We ran r2SCAN+rVV10 on Cd₄AlPTe₄ (P2₁) and found that its density ρ is 5.37 g/cm³, its decomposition energy ΔE_d (compound minus competing phases) is 47 meV atom⁻¹ and its cohesive energy is 2.78 eV atom⁻¹.
When Cs3Al2H9 (P63/mmc) is calculated with r2SCANh, the net spin moment is 0.00 μB/atom.
We ran DFT (r2SCAN) on Zr₈CrCo₁₅ (R3̄m) and found that its density ρ is 8.18 g/cm³, its decomposition energy ΔE_d (compound minus competing phases) is 49 meV atom⁻¹, its cohesive energy is 5.19 eV atom⁻¹ and its total density of states (TDOS) at E_F is 0.64 per eV per atom.
When Zr8CoPd8Pb7Bi (R3m) is calculated with DFT (r2SCAN), the density ρ is 10.13 g/cm³, the decomposition energy ΔE_d (compound minus competing phases) is 63 meV atom⁻¹, the cohesive energy is 4.75 eV atom⁻¹ and the total density of states (TDOS) at E_F is 0.27 per eV per atom.
When LiBiSe₂ (Fd3̄m) is calculated with r2SCAN+rVV10, the E_form is -0.83 eV atom⁻¹.
When Y2Re3Mn3Al2B2 (Cm) is calculated with DFT (r2SCAN), the net spin moment is 0.00 μB/atom.
When Cs2Sn2Se3 (P213) is calculated with hybrid DFT (HSE06), the theoretical smallest valence-to-conduction band separation at the same k-point is 2.30 eV and the theoretical band gap with SOC is 2.13 eV.
We ran r2SCAN+rVV10 on the YBiOS₂ (001) surface (P4/nmm) and found that its ionisation energy is 5.00 eV.
We ran r2SCAN+rVV10 on In5BiSe (Pm) and found that its mean atomic volume is 28.4 Å^3/atom.
When SrScSiBO₆ (P2₁/c) is calculated with DD-r2SCANH with spin-orbit coupling, the energy by which the lowest direct gap exceeds the band gap with the DD-r2SCANH functional is 0.18 eV.
When ScIrZnGa (Pmn2₁) is calculated with DFT (r2SCAN), the net spin moment is 0.00 μB/atom.
When Li₃(B₂H₇)(BH₄)₂ (Cmmm) is calculated with DFT (r2SCAN), the net spin moment is 0.00 μB/atom.
We ran DFT (r2SCAN) on CaGa₅Si₃ (Cmcm) and found that its density ρ is 4.48 g/cm³, its decomposition energy ΔE_d (compound minus competing phases) is 139 meV atom⁻¹, its cohesive energy is 3.46 eV atom⁻¹ and its total density of states (TDOS) at E_F is 0.20 per eV per atom.
We ran r2SCAN+rVV10 on MnRh₃Sb₄ (C2/m) and found that its density ρ is 9.07 g/cm³, its decomposition energy ΔE_d (compound minus competing phases) is 59 meV atom⁻¹, its cohesive energy is 4.47 eV atom⁻¹ and its total density of states (TDOS) at E_F is 0.43 per eV per atom.
When AlSnN (P3̄m1) is calculated with r2SCAN+rVV10, the mean atomic volume is 16.6 Å^3/atom.
When Ru2Ag3As5 (Cmc21) is calculated with r2SCAN+rVV10, the density ρ is 8.67 g/cm³, the decomposition energy ΔE_d (compound minus competing phases) is 54 meV atom⁻¹, the cohesive energy is 4.05 eV atom⁻¹ and the total density of states (TDOS) at E_F is 0.15 per eV per atom.
We ran DFT (r2SCAN) on Pb₂Fe₂O₅ (Pbcn) and found that its E_form is -1.40 eV atom⁻¹.
When BeSnBi₂ (I4̄2d) is calculated with r2SCAN+rVV10, the mean atomic volume is 30.4 Å^3/atom.
We ran DFT (r2SCAN) on AuAl (P213) and found that its mean atomic volume is 16.5 Å^3/atom.
We ran DFT-PBEsol on FeV2N3 (P-6m2) and found that its mean atomic volume is 8.3 Å^3/atom.
When HgSn₂SbAs (Imma) is calculated with r2SCAN+rVV10, the E_form is 0.04 eV atom⁻¹.
We ran r2SCAN+rVV10 on H6B8O15 (Pc) and found that its G is 108 GPa and its tensile modulus is 240 GPa.
We ran r2SCAN+U+rVV10 on TiW₂O₇ (P2₁) and found that its theoretical smallest valence-to-conduction band separation at the same k-point is 0.74 eV.
We ran DFT (r2SCAN) on Cs₃Bi₂Cu₃S₆ (C2/m) and found that its density ρ is 5.40 g/cm³, its decomposition energy ΔE_d (compound minus competing phases) is 51 meV atom⁻¹ and its cohesive energy is 3.30 eV atom⁻¹.